RhF3 (R-3c): theory against experiment

### Formation energy
| source | value | notes |
|---|---|---|
| r2SCAN meta-GGA | -1.811 eV/atom | calculated |
| DFT (PBEsol) | -1.53 eV/atom | calculated |
| r²SCAN+rVV10 | -1.833 eV/atom | calculated |
| AM05 | -1.68 eV/atom | calculated |
| PET-MAD-S 1.6 (machine-learned potential) | -1.821 eV/atom | calculated |
| RPA@r²SCAN | -1.575 eV/atom | calculated |
| DFT-LDA | -1.683 eV/atom | calculated |
| r²SCAN+D3(BJ)-ATM | -1.809 eV/atom | calculated |
| vdW-DF | -1.893 eV/atom | calculated |
| PET-MAD-S 1.6+D3(BJ) (machine-learned potential) | -1.807 eV/atom | calculated |
| expt. | -143.6 kcal/mol, or -1.557 eV/atom | formation enthalpy, 298 K |